crystal; system; method; remark; segregation energy relative to a substitutional site in bulk Mo (negative = favorable segregation) [eV]
Au at the Σ13 symmetric tilt grain boundary of bcc Mo with boundary plane (510) and tilt axis [001]; Mo substitutional site, 2.2 Å off the boundary plane, 1 solute/0.76 nm²; r2SCAN; this method missed its lab check; -0.92